Simulation summary

Task: estimate the HSE06 on r2SCAN geometries result for a Zn atom (bonded to 4 O; 2.99 Å from the defect) at interstitial H (charge +1; as a hydroxyl; nearest metals In at 2.6 Å, In at 2.6 Å, Zn at 2.8 Å, In at 2.8 Å and Zn at 3.0 Å) in amorphous InGaZnO4 of low density (4.75 g/cm³) (remark: such values missed their lab check; a learned potential made the glass).
Answer: quadrupole coupling C_Q of ⁶⁷Zn 24.7 MHz